Calculated properties

We ran r2SCAN meta-GGA on In substituting for Ag in SrAu2Ag2 [I4/mmm] (1 in 10) and found that its lattice constant a is 4.190 Å, its lattice constant c is 13.01 Å, its mean distance from the doped site to its 8 nearest neighbours is 2.904 Å and its change in volume per atom is 0.797 %.
When N1 P1 Ti3 (110) [Cmcm] (12.1 Å slab) is calculated with DFT (PBEsol), the calculated band gap is 0.00 eV.
We ran HSE06+D3 on a 2D sheet of S4 Sn1 Zr1 [Cm] (1L) and found that its calculated band gap is 1.20 eV.
When Mn1 Se8 Ti4 [I-4m2] is calculated with r2SCAN meta-GGA, the density of states within about 0.4 eV of the Fermi level is 0.501 states/eV per atom, the spin polarisation near the Fermi level is 76.45 % and the largest spin moment on one atom is 4.299 μB.
We ran PET-OMAD-S (machine-learned potential) on neutral zinc on the gallium site in Ga1 Rh1 Zn2 [P6_3/mmc] (32-atom host supercell, chemical potentials taken from the elemental phases) and found that its formation energy is 0.53 eV.
When a gallium-for-silicon substitution (site 4 of 7) in C7 Ge1 Si7 Sn1 [P3m1] (substituted fraction x = 1/21) is calculated with r2SCAN meta-GGA, the lattice constant a is 3.213 Å, the lattice constant c is 21.68 Å, the mean distance from the doped site to its 3 nearest neighbours is 2.049 Å and the change in volume per atom is 0.773 %.
When an arsenic-for-tellurium substitution (site 2 of 4) in ordered Hf0.5Ti0.5Te2 [P-3m1] (substituted fraction x = 1/24) is calculated with r2SCAN+rVV10, the density of states within about 0.4 eV of the Fermi level is 0.316 states/eV per atom.
When Cu1 Mn1 Se3 Sr1 [P2_1/m] is calculated with HISS, the largest spin moment on one atom is 4.272 μB.
We ran DFT (PBEsol) on a neutral phosphorus vacancy (next to 3 Al and 1 In) in Al3 As5 In4 P2 [P1] (supercell of 28 atoms) and found that its calculated widest gap near the Fermi level is 0.285 eV and its calculated gap between filled and empty levels is 0.000 eV.
When the (11-20) surface of InAlSb2 [R3m] (4.5 Å film) is calculated with HSE06@PBE, the calculated band gap is 1.79 eV.
When Ga2 Ti1 Zr2 (100) [P4/mbm] (7.0 Å slab) is calculated with HSE06 hybrid DFT, the work function is 3.77 eV.
We ran r2SCAN meta-GGA on Ag6 Au5 Ga1 (001) [Immm] (17.9 Å slab) and found that its density of states within about 0.2 eV of the Fermi level is 0.241 states/eV per atom.